With r²SCAN+rVV10, we obtain for the polar o-phase of ZrO2 (Pca2₁) ((011) film at -2% biaxial strain, uniform polarization reversal through the tetragonal structure) a mean displacement of the anion sublattice relative to the cation sublattice of 0.601 Å and a path-averaged dynamical charge of the anion of -1.99 e. Calculations on Pca2₁ Hf0.5Zr0.5O2 with 3.12% Zn on cation sites, compensated by vacancies on 1.56% of O sites ((001) film at -2% biaxial strain, one quasi-random Zr16Hf15ZnO63 cell, uniform polarization reversal through the tetragonal structure) with r²SCAN+rVV10 yield a mean displacement of the anion sublattice relative to the cation sublattice of 0.567 Å and a path-averaged dynamical charge of the anion of -2.03 e.